Within r2SCAN, YPd4Cu2Ga (space group #166) (remark: elastically unstable) is found to have a C11 of 192 GPa, a C12 of 135 GPa, a C13 of 103 GPa, a C33 of 150 GPa, a C44 of 7.0 GPa and a C14 of -31.5 GPa.
RhCu14Zn (space group #38) was studied in r2SCAN, where its electronic density of states at the Fermi level N(EF) equals 0.36 per eV per atom.
Tl2PbNiF6 (space group Pmmn) was studied in r²SCAN+U, where its shortest Ni–F bond length equals 1.99 angstrom, its shortest Pb–F bond length equals 2.42 angstrom and its shortest Tl–F bond length equals 2.74 angstrom.
K3La2PuS6 (space group #12) was studied in r²SCAN+rVV10, where its convex hull distance ΔE_hull equals 2 meV per atom, its cohesion energy equals 4.91 eV/atom, its density ρ equals 4.10 g/cm^3 and its spin-orbit-corrected formation energy per atom equals -2.119 eV/atom.